First-principles data

[Tersoff (force field)] SiGe (P63mc), +0.5% biaxial strain in the (10-10) plane: elastic strain energy = 0.617 meV per atom, half-trace of the in-plane stress tensor (compression negative) = 0.922 GPa
[PBEsol] hexagonal BaCdOPo (P63mc), +0.75% biaxial strain parallel to (10-10): elastic strain energy = 0.570 meV per atom, half-trace of the in-plane stress tensor (compression negative) = 0.421 GPa
[r2SCAN+SOC] BaSrMo2O8 (Pm), -1.6% biaxial strain in the (100) plane: elastic strain energy = 1.237 meV per atom, half-trace of the in-plane stress tensor (compression negative) = -0.737 GPa
[r2SCAN+D3(BJ)] tetragonal ordered Sr0.25Ca0.75S (P4/mmm), uniaxially strained by -1.5% along [110]: elastic strain energy = 2.382 meV per atom, longitudinal stress in uniaxial tension (+) or compression (−) = -2.194 GPa
[r2SCAN] 2H-AgAlO2, biaxially strained by +2% in the (0001) plane, cell otherwise fixed: elastic strain energy = 10.21 meV per atom, half-trace of the in-plane stress tensor (compression negative) = 7.445 GPa
[rVV10] α-Bi2O5Se, +4.5% biaxial strain parallel to (001): elastic strain energy = 15.03 meV per atom, half-trace of the in-plane stress tensor (compression negative) = 2.823 GPa
[LDA] tetragonal AgCu5 (P4/mmm), uniaxially strained by -1.5% along [110] (remark: doubtful: the k-mesh, or the interpolation on it, may be too coarse): elastic strain energy = 0.591 meV per atom, longitudinal stress in uniaxial tension (+) or compression (−) = -0.752 GPa
[rigid-ion Morse (force field)] Mg3ZnO4 (C2/m), +0.8% biaxial strain in the (010) plane: elastic strain energy = 1.277 meV per atom, half-trace of the in-plane stress tensor (compression negative) = 2.705 GPa
[PBEsol] cubic Ba4O3 (P-43m), +3.6% biaxial strain parallel to (111): elastic strain energy = 12.09 meV per atom, half-trace of the in-plane stress tensor (compression negative) = 1.693 GPa
[PBEsol] hexagonal CGe (P-6m2), -2% biaxial strain parallel to (0001): elastic strain energy = 15.49 meV per atom, half-trace of the in-plane stress tensor (compression negative) = -10.44 GPa
[r2SCAN] zincblende AlAs, +1.5% biaxial strain parallel to (110): elastic strain energy = 5.129 meV per atom, half-trace of the in-plane stress tensor (compression negative) = 2.358 GPa
[r2SCAN] rhombohedral PbSnTe2 (R3m), uniaxially strained by -2.4% along [1-100]: elastic strain energy = 2.361 meV per atom, longitudinal stress in uniaxial tension (+) or compression (−) = -0.881 GPa